| formula | symmetry | system | functional | ballistic conductance per area (across the (001) plane) [×10¹⁵ S/m²] | ballistic conductance per area (across the (100) plane) [×10¹⁵ S/m²] | ballistic conductance per area (across the (010) plane) [×10¹⁵ S/m²] | ballistic conductance per area (across the (110) plane) [×10¹⁵ S/m²] | ballistic conductance per area (across the (101) plane) [×10¹⁵ S/m²] | ballistic conductance per area (across the (011) plane) [×10¹⁵ S/m²] |
|---|---|---|---|---|---|---|---|---|---|
| orthorhombic OsB2 | Pmmn | r2SCAN structure, axes a < c < b | r²SCAN | 0.440 | 0.436 | 0.551 | 0.453 | 0.452 | 0.500 |